{"formula": "Zr-Ru-In compound Zr6RuIn", "sg": "No. 148", "xc": "DFT-r2SCAN", "stiffness coefficient c15 [GPa]": -4.5}